Calculations on zinc-blende beryllium selenide [F-43m, cubic] with DFT-r2SCAN yield a stiffness coefficient c11 of 135 GPa, a stiffness coefficient c12 of 52.1 GPa and a stiffness coefficient c44 of 70.6 GPa.